compound; space group; system; method; remark; result; experimental value
Ga2AlP2As; P3m1; +2.4% biaxial strain in the (0001) plane; MS0; -; "total energy per atom referenced to zero strain 10.36 meV per atom; average in-plane stress (σxx + σyy)/2 (tensile > 0) 3.667 GPa"; -
Co2GaGe; Fm-3m; +4.5% isotropic strain within the (001) plane; rev-vdW-DF2; -; cell volume per atom 12.5 Å³/atom; -
MgAg2GeSSe3; Cm; -; r²SCAN; -; computed minimum direct energy gap 0.732 eV; -
Mg2Zn2S3Se; P3m1; -; HSE12; -; computed minimum direct energy gap 3.616 eV; -
BaRhNiGa2; I-4m2; -; PBEsol; -; intrinsic resistivity at 300 K 26.3 micro-ohm cm; -
B33 ZrAl; -; -; r²SCAN; without LO-TO splitting; highest Γ-point phonon frequency 396 cm⁻¹; -
BaNbBiO6; P312; -; HSE06; -; cell volume per atom 16.5 Å³/atom; -
LiAg3; Pm-3m; in the PtAg3 lattice; LDA; doubtful; "density of electronic states g(E) within roughly 0.2 eV on either side of the Fermi level 0.339 states/eV per atom; Fermi velocity averaged over the Fermi surface 9.371 10⁵ m/s"; -
Fe3InAl2; P4/mmm; -; PBEsol+DMFT; -; "maximum long-time d-shell magnetic moment in the paramagnetic phase 1.471 μB; highest instantaneous on-site magnetic moment of the d electrons 2.108 μB; quasiparticle mass renormalization 2.927"; -
InGa3AsSb3; R3m; -1.5% isotropic strain within the (0001) plane; r²SCAN; -; strain along the (0001) plane normal 0.727 %; -
Pd8NiPt; Cmmm; -; EAM (force field); -; "arithmetic mean of the Voigt and Reuss shear moduli 55.61 GPa; polycrystalline Young's modulus (Hill) 152.3 GPa; maximum zone-centre vibrational frequency of the computational cell 219.2 cm⁻¹; mixing energy relative to Pd4Ni and Pd4Pt in the I4/mmm structure -4.869 meV per atom; ν (Hill average) 0.369; longitudinal sound velocity vl (polycrystalline) 4.578 km s⁻¹"; -
KCo2P2; I4/mmm; -; HSE06; -; cell volume per atom 17.3 Å³/atom; -
V2Pt3; I4/mmm; -; PBEsol+DMFT; -; "maximum long-time d-shell magnetic moment in the paramagnetic phase 0.330 μB; highest instantaneous on-site magnetic moment of the d electrons 1.921 μB; quasiparticle mass renormalization 1.306"; -
CdTe; R3m; -; LDA; doubtful: it includes the strain energy of another functional's geometry; formation enthalpy -0.32 eV per atom; CdTe (F-43m): formation enthalpy = -92.47 kJ/mol
Li2RhSb; F-43m; -; rev-vdW-DF2; -; bulk modulus B0 79 GPa; -
W3VSi2C6; P3m1; -; MACE-MPA-0 (machine-learned potential); -; lowest zone-center optical phonon frequency (negative if imaginary) -32.47 cm⁻¹; -